When a single Na adatom on bare TaC(100) is calculated with transition-state theory on rev-vdW-DF2 with r2SCAN+rVV10's prefactor (remark: the same calculation in r2SCAN+rVV10 missed its lab check on barriers; the program warned about an electronic state), the Γ_hop per path in the easiest direction at 25 °C is 2.4e+10 s⁻¹ and the Γ_hop per path in the easiest direction at 100 °C is 5.4e+10 s⁻¹.
We ran transition-state theory on PBEsol with r2SCAN+rVV10's prefactor on a single W adatom on Al(111) with 0.25 ML Ta substituted into the top layer (remark: not checked against measurements; the adatom is metastable, as it's lower once it enters or rearranges the surface; the added element's arrangement is assumed) and found that its Γ_hop per path in the easiest direction at 25 °C is 0.00045 s⁻¹, its Γ_hop per path in the easiest direction at 100 °C is 0.67 s⁻¹, its Γ_hop per path in the easiest direction at 250 °C is 2800 s⁻¹ and its Γ_hop per path in the easiest direction at 400 °C is 290000 s⁻¹.
We ran transition-state theory on rev-vdW-DF2 on an isolated Ta adatom on fully H-terminated diamond(111), one H per top C atom (remark: the same calculation in r2SCAN+rVV10 missed its lab check on barriers; the prefactor is assumed, and may be tenfold off; only a scale, as the barrier is under 3 kT) and found that its Γ_hop per path in the easiest direction at 25 °C is 2.2e+12 s⁻¹, its Γ_hop per path in the easiest direction at 100 °C is 3.4e+12 s⁻¹, its Γ_hop per path in the easiest direction at 250 °C is 6e+12 s⁻¹ and its Γ_hop per path in the easiest direction at 400 °C is 8.8e+12 s⁻¹.
We ran transition-state theory on RPBE with PBEsol's prefactor on an isolated Mn adatom on strained Rh(111) (in-plane ε_xx = ε_yy = −1.5%) (remark: not checked against measurements; only a scale, as the barrier is under 3 kT) and found that its Γ_hop per path in the easiest direction at 250 °C is 2.1e+11 s⁻¹ and its Γ_hop per path in the easiest direction at 400 °C is 3.5e+11 s⁻¹.
We ran transition-state theory on PBEsol on a single W adatom on one layer of pseudomorphic Zn on Cu(111) (remark: not checked against measurements; the adatom is only metastable, as it can enter the surface; the adatom is metastable, as it's lower once it enters or rearranges the surface; functionals disagree on its spin; the added element's arrangement is assumed; the prefactor is assumed, and may be tenfold off) and found that its Γ_hop per path in the easiest direction at 25 °C is 21000 s⁻¹, its Γ_hop per path in the easiest direction at 100 °C is 1.3e+06 s⁻¹, its Γ_hop per path in the easiest direction at 250 °C is 1.6e+08 s⁻¹ and its Γ_hop per path in the easiest direction at 400 °C is 2.5e+09 s⁻¹.
When a single Co adatom on Mo(110) with 0.25 ML Ti substituted into the top layer is calculated with transition-state theory on r2SCAN+rVV10 (remark: not checked against measurements; functionals disagree on its spin; the added element's arrangement is assumed), the Γ_hop per path in the easiest direction at 25 °C is 320 s⁻¹, the Γ_hop per path in the easiest direction at 100 °C is 31000 s⁻¹, the Γ_hop per path in the easiest direction at 250 °C is 5.8e+06 s⁻¹ and the Γ_hop per path in the easiest direction at 400 °C is 1.1e+08 s⁻¹.
We ran transition-state theory on HSE06//r2SCAN+rVV10 with r2SCAN+rVV10's prefactor on an isolated Ag atom on F–Si(111) with one F bonded to every outermost Si atom (remark: the same calculation in r2SCAN+rVV10 missed its lab check on barriers; an idealized termination; only a scale, as the barrier is under 3 kT) and found that its Γ_hop per path in the easiest direction at 250 °C is 1.4e+11 s⁻¹ and its Γ_hop per path in the easiest direction at 400 °C is 2.4e+11 s⁻¹.
When a single V adatom on θ-TaN(0001), with a full layer of NH in the places of the next N is calculated with transition-state theory on r2SCAN+rVV10 with rev-vdW-DF2's prefactor (remark: this method missed its lab check on barriers; the program warned about an electronic state; the slab's magnetism may be an artefact; an idealized termination), the Γ_hop per path in the easiest direction at 25 °C is 3.5e-12 s⁻¹, the Γ_hop per path in the easiest direction at 100 °C is 2.9e-07 s⁻¹, the Γ_hop per path in the easiest direction at 250 °C is 0.12 s⁻¹ and the Γ_hop per path in the easiest direction at 400 °C is 160 s⁻¹.